Computed values

rutile-phase TiO2 containing 2 Al in place of Ti and 1 vacant O site per 16 formula units, lowest arrangement found, (001) film clamped to the lattice of RuO2, space group Fmm2, the ideal rutile cell's axes a ≤ b | DFT-LDA (remark: the same calculation in r2SCAN+rVV10 missed its lab check; the rutile cell can't hold a distortion that may lower it; functionals disagree on whether it's polar; the cell is polar, so this may be a frozen ferroelectric's response; r2SCAN+rVV10 missed a lab check of how strain shifts anatase's soft mode; undoped rutile TiO2 comes out much too soft) | soft-mode frequency (E ∥ a): 90 1/cm | soft-mode frequency along the b axis: 90 1/cm | soft-mode frequency (E ∥ c): 63 1/cm | proportion of the ionic dielectric response along a arising from the soft phonon: 0.22 | soft-mode fraction of the ionic dielectric constant along b: 0.22 | soft-mode share of the c-axis lattice permittivity: 0.36